Calculated properties

Crystal  Symmetry  Theory  Remark  Formation energy [eV/atom]  observed
monoclinic Ni₂Ti₂GeSi  P2₁/m, #11  DFT (LDA)  doubtful: it includes the strain energy of another functional's geometry  -0.80  -
layered hexagonal aluminium nitride  -  DFT (PBE)  -  -1.30  AlN (P63mc): formation enthalpy -76.5 kcal/mol (298 K)